Ir2PdMg3 [Cmmm, #65] by HSE06 (remark: without LO-TO splitting) -> ω_max(Γ) 328 1/cm
Co3NiMn4 [Im-3m] by PET-OMat-S (machine-learned potential) -> polycrystalline shear wave velocity 3.282 km s⁻¹, elastic Debye temperature θD 477.3 K
ordered BiAl0.75Ga0.25O3 [P-1, #2] by r2SCAN (remark: without LO-TO splitting) -> ω_max(Γ) 704 1/cm
ordered Zn1.5Cd0.5BiPN4 [P1, #1] by SG4 -> calculated band gap Eg 1.1 eV
ordered Cd0.75Zn0.25Se0.75Te0.25 [Cm, #8], +0.75% uniaxial strain along [100] by DD-RSH-CAM -> calculated band gap Eg 1.7 eV
YNi2In4 [I4/mmm] by HISS -> atomic volume 19 Å^3/atom
Ga4CN2O [I-42m, #121], on the lattice of Al4CN2O by HSE06 -> calculated band gap Eg 3.3 eV
Sc2Au2CuAg [I4/mmm, #139] by r2SCAN -> lowest Γ-point phonon frequency excluding acoustic modes (imaginary reported as negative) 44.65 1/cm
SrCaBr2 [R-3m] by PBEsol -> lowest Γ-point phonon frequency excluding acoustic modes (imaginary reported as negative) 32.44 1/cm
HfZrSnSe6 [P312, #149], -1% biaxial strain in the (0001) plane by rVV10 (remark: without LO-TO splitting) -> ω_max(Γ) 222 1/cm
MgGaN [P4/nmm, #129] by PBEsol -> atomic volume 12 Å^3/atom
Mg2HfZrPt4 [P4/mmm] by SCAN+rVV10 -> N(E) within ~0.2 eV of EF 0.449 states/eV per atom
Sr2AsI [R-3m, #166], +1.5% uniaxial strain along [1-100] by GW (G₀W₀@r2SCAN) -> calculated band gap Eg 2.7 eV
LaScInN3 [Imm2, #44] by LDA (remark: doubtful: the gap is so narrow that the bands may be inverted) -> directionally averaged hole effective mass (harmonic mean) 0.625 m0
Ti2Cu [I4/mmm] by r2SCAN -> electrical resistivity at 300 K 26 μΩ cm
ordered CsLiSe0.5Te0.5 [P4mm, #99] by vdW-DF -> CBM effective mass 0.26 m0
ordered Hg0.5Zn0.5S0.5Se0.5 [P3m1, #156], +3% biaxial strain in the (0001) plane by PBEsol -> lowest Γ-point phonon frequency excluding acoustic modes (imaginary reported as negative) 34.39 1/cm, lattice thermal conductivity in the c direction at 300 K 1.175 W/m·K
MgInBr2Cl [P4/mmm, #123], +1% uniaxial strain along [110] by PBEsol (remark: without LO-TO splitting) -> ω_max(Γ) 344 1/cm
Cu2ZnSiS4 [Pmn21], at 5 GPa by PBEsol -> lowest Γ-point phonon frequency excluding acoustic modes (imaginary reported as negative) 57.68 1/cm, average electronic part of the relative permittivity 7.729, n_avg (long-wavelength limit, mean over directions) 2.780
Ti2VSi2Ge [Cmmm, #65] by AM05 -> N(E) within ~0.2 eV of EF 0.633 states/eV per atom
FeNi5 [P-6m2] by PBEsol -> C13 125.7 GPa, C33 410.2 GPa, C44 69.87 GPa, highest spin magnetic moment among all atomic sites 2.364 μB, VRH Poisson's ratio 0.316, polycrystalline longitudinal sound velocity 6.084 km s⁻¹
W2P3 [P-6m2, #187] by LDA (remark: doubtful: it includes the strain energy of another functional's geometry) -> enthalpy of formation -0.4 eV/atom
Pt5GaP [P4/mmm, #123] by rev-vdW-DF2 -> atomic volume 15 Å^3/atom
FrInO2 [I-42d, #122], +2% uniaxial strain along [100], other dimensions held by r2SCAN -> total energy per atom referenced to zero strain 2.656 meV atom⁻¹, longitudinal stress in uniaxial tension (+) or compression (−) 1.929 GPa